First-principles data

crystal & space group & functional & result \\
\hline
monoclinic Ba3C4Ni & C2/m & r²SCAN & unscreened Drude plasma energy 2.72 eV; smallest principal value of unscreened ħω_p 2.11 eV; lowest plasmon energy ħω_pl 10.09 eV; solar absorptivity of the opaque material 63 %; T_lum (film thickness 10 nm) 50 %; bandwidth of hyperbolic dispersion 0.00 eV \\
rhombohedral K4S8UY3 & R-3m & r2SCAN+rVV10 & magnetic moment per atom 0.0 μ_B/atom \\
orthorhombic AuLaSn2 & Immm & r²SCAN & mean Bader effective charge Q_B of La 1.49 e; mean Bader effective charge Q_B of Au -1.16 e; mean Bader effective charge Q_B of Sn -0.17 e \\
orthorhombic CoKSe3U & Cmcm & r2SCAN+rVV10 shifted to the HSE06 gap & refractive index n along [100] at λ = 589 nm 2.99; index of refraction along b at a wavelength of 589 nm 2.55; index of refraction for c-polarized light (589 nm) 4.06 \\
ZrMo4 & I4/m & r²SCAN & main component V_zz of the EFG tensor at Zr 3.01 ×10²¹ V/m²; electric field gradient asymmetry η at the zirconium nucleus 0.00; modulus of the zirconium nuclear quadrupole coupling e²Qq/h 12.8 MHz; Zr NQR frequency ν_NQR (highest line) 3.84 MHz; main component V_zz of the EFG tensor at Mo 2.97 ×10²¹ V/m²; electric field gradient asymmetry η at the molybdenum nucleus 0.45 \\
hexagonal Al12Ca2Pd7 & P-6 & r²SCAN & closest Pd–Al contact distance 2.50 angstrom; closest Ca–Al contact distance 3.19 angstrom; closest Ca–Pd contact distance 3.21 angstrom \\
tetragonal Cu2F6Fr & I41/amd & HSE06 & calculated bandgap energy 0.0 eV \\
monoclinic HfMg2N4Ta & P2/m & r²SCAN & wavelength at the reflectance minimum 630 nm; reflectivity at the bottom of the spectral dip 7 % \\
cubic Au7Zn & Fm-3m & r²SCAN & average volume of gold atoms by Bader partitioning 17.9 Å^3; average volume of zinc atoms by Bader partitioning 12.1 Å^3 \\
rhombohedral Br8Na3NiTl3 & R-3m & r2SCAN+U+rVV10 & average volume of sodium atoms by Bader partitioning 9.6 Å^3; average volume of thallium atoms by Bader partitioning 32.3 Å^3; average volume of nickel atoms by Bader partitioning 11.7 Å^3; average volume of bromine atoms by Bader partitioning 38.0 Å^3 \\
triclinic C20H8F12N2O8Ru2 & P-1 & r2SCAN+rVV10 & C24 -1.6 GPa; C25 -1.4 GPa; C26 -0.2 GPa; C34 13.0 GPa; C35 2.2 GPa; C36 -1.4 GPa \\
cubic Al3CZr3 & Fd-3m & r²SCAN & lightness (L*) 74; a* 0.00; b* coordinate in CIELAB colour space -2; CIELAB chroma C* 2 \\
orthorhombic Ba5Sb2Si & Pnma & r2SCAN+rVV10 & G-modulus 16.5 GPa; Young's modulus 41.1 GPa; Poisson's ratio σ 0.24; ρ 4.91 g/cm3; bulk modulus under hydrostatic loading 25.9 GPa; universal anisotropic index 0.42 \\
AgPt2S4 & P2/m & r²SCAN & calculated direct gap E_g,dir with spin-orbit coupling included 0.93 eV \\
orthorhombic Mo3S6Se2Ta & Pmm2 & r2SCAN+rVV10 & unscreened Drude plasma energy 1.66 eV; smallest principal value of unscreened ħω_p 1.04 eV; lowest plasmon energy ħω_pl 22.05 eV; interband transition threshold 0.44 eV; solar absorptivity of the opaque material 66 %; T_lum (film thickness 10 nm) 40 % \\
monoclinic C2HgLa2 & C2/c & HSE06 & calculated bandgap energy 0.0 eV \\